Computed values

Crystal  Symmetry  Theory  Magnetic moment [μ_B/atom]
BaLa₂PdPt₂  No. 63  r2SCAN+rVV10  0.00